Simulation summary

When the (103) surface of NbTa2C3 in No. 71 is calculated with r²SCAN, the E_surf is 1.68 J m⁻².
When the (101) surface of In32AuHg7Se24 in No. 1 is calculated with r²SCAN+rVV10, the E_surf is 0.44 J m⁻².
We ran r²SCAN on AuCu8Ag16P7Se32 in No. 1 and found that its volume is 22.9 Å³/atom.
When the (11-20) surface of In2Yb in No. 194 is calculated with r²SCAN+rVV10, the work function Φ is 4.17 eV.
We ran r²SCAN on Ni28Si42O in No. 1 (spin-unpolarized) and found that its mass density is 5.20 g/cm³, its E_coh per atom is 5.03 eV per atom and its N(E_F) is 0.257 per eV per atom.
We ran r²SCAN on CdCuF4 in No. 140 and found that its mass density is 5.73 g/cm³, its decomposition energy ΔE_d (compound minus competing phases) is -11 meV/atom and its E_coh per atom is 3.59 eV per atom.
When SnMg3Cs2P4 in No. 72 is calculated with r²SCAN+rVV10, the mass density is 3.48 g/cm³, the decomposition energy ΔE_d (compound minus competing phases) is -30 meV/atom and the E_coh per atom is 3.18 eV per atom.
When the (015) surface of Zn3CuPd in No. 62 is calculated with r²SCAN, the work function Φ is 4.73 eV.
We ran r²SCAN on AlCoFe2 in No. 129 and found that its mass density is 6.98 g/cm³, its decomposition energy ΔE_d (compound minus competing phases) is 32 meV/atom, its E_coh per atom is 4.67 eV per atom and its N(E_F) is 0.44 per eV per atom.
We ran the study of doping limits (r²SCAN, against HSE06's band edges) on Sc2SrO4 in No. 62 and found that its n-type doping limit below the conduction band minimum is 0.14 eV and its p-type Fermi level limit above E_v is 0.66 eV.
When Ir5Mg3Si2 in No. 127 is calculated with r²SCAN, the E_f is -0.56 eV per atom.
We ran r²SCAN+rVV10 on HgAg2GeTeS3 in No. 8 and found that its mass density is 6.06 g/cm³, its decomposition energy ΔE_d (compound minus competing phases) is 41 meV/atom and its E_coh per atom is 3.08 eV per atom.
We ran r²SCAN+rVV10 on PbHf2 in No. 139 (spin-unpolarized) and found that its mass density is 13.78 g/cm³, its E_coh per atom is 5.58 eV per atom and its N(E_F) is 0.802 per eV per atom.
We ran r²SCAN on Sn2CuPd6 in No. 136 and found that its mass density is 11.12 g/cm³, its decomposition energy ΔE_d (compound minus competing phases) is 5 meV/atom, its E_coh per atom is 4.33 eV per atom and its N(E_F) is 0.39 per eV per atom.
When Sc7Mo12TcO48 in P1 is calculated with r²SCAN, the calculated band gap is 0.35 eV.
We ran r²SCAN on Ti2PbO6 in No. 12 and found that its shear modulus is 65 GPa and its modulus of elasticity in tension is 173 GPa.